Computed values

## monolayer MoS2, after replacing 8.6 S per nm² by 2 O each, removal of one surface atom as SO2(g), 1.40 nm² cell
HSE06//r²SCAN+rVV10 results
remark: not checked against measurements; a rebuilt layer, which a real surface needn't reach; an upper bound
removal energy at the easiest site found, with any ligands taken from the surface: 0.32 eV

## α-quartz SiO2(0001) with an initial geminal silanol density of 9.7 OH nm⁻², following HCl adsorption at 0.7 nm⁻², removal of one surface atom as H2O(g), cell area 1.44 nm²
RPBE//r²SCAN+rVV10 results
remark: not checked against measurements; an upper bound
removal energy at the easiest site found, with any ligands taken from the surface: 0.61 eV

## rearranged form of bare C54-TiSi2(001), after adsorbing 0.6 Cl per nm², removal of one surface atom as Ti(g), cell area 1.57 nm²
rev-vdW-DF2//r²SCAN+rVV10 results
remark: not checked against measurements; a rebuilt layer, which a real surface needn't reach; an upper bound
removal energy at the easiest site found, with any ligands taken from the surface: 7.18 eV

## rearranged form of bare monoclinic HfO2(001), after adsorbing 11.4 HF per nm², removal of one surface atom as H2O(g), 1.05 nm² cell
rev-vdW-DF2//r²SCAN+rVV10 results
remark: not checked against measurements; a rebuilt layer, which a real surface needn't reach; an upper bound
removal energy at the easiest site found, with any ligands taken from the surface: 0.82 eV

## clean GaAs(110) surface after uptake of 4.4 Cl atoms/nm², removal of one surface atom as AsCl3(g), cell area 1.35 nm²
rev-vdW-DF2//r²SCAN+rVV10 results
remark: not checked against measurements; a rebuilt layer, which a real surface needn't reach; an upper bound
removal energy at the easiest site found, with any ligands taken from the surface: 4.82 eV

## initially bare RuAl(110), after adsorbing 8.0 H per nm², removal of one surface atom as AlH3(g), 1.00 nm² cell
RPBE//r²SCAN+rVV10 results
remark: not checked against measurements; an upper bound; r2SCAN+rVV10's magnetism here may be an artefact
removal energy at the easiest site found, with any ligands taken from the surface: 6.35 eV

## hydroxylated monoclinic ZrO2 (-111) slab, 4.5 bridging OH per nm², 4.5 OH per nm² replaced by Br, removal of one surface atom as ZrBr4(g), cell area 1.33 nm²
HSE06//r²SCAN+rVV10 results
remark: not checked against measurements; an upper bound
removal energy at the easiest site found, with any ligands taken from the surface: 5.87 eV

## initially bare Ag(111), after adsorbing 6.9 I per nm², removal of one surface atom as AgI(g), 0.86 nm² cell
rev-vdW-DF2//r²SCAN+rVV10 results
remark: not checked against measurements; a rebuilt layer, which a real surface needn't reach; an upper bound
removal energy at the easiest site found, with any ligands taken from the surface: 1.94 eV